amorphous SiO2 surface carrying 4.1 × 10¹⁴ OH/cm², band of the bend of OH bonded to Si (mixed with the motion of the slab's own bonds; the higher in wavenumber of 2 such; one mode per cell) at the reacting site before the step O-H* + SiCl4 → O-SiCl3* + HCl, 1.5 nm² per periodic cell
functional: r2SCAN+rVV10
remark: one small patch, and a learned potential made the glass; less sure, as it couples to atoms that were held
participation of the named motion in the band: 66 %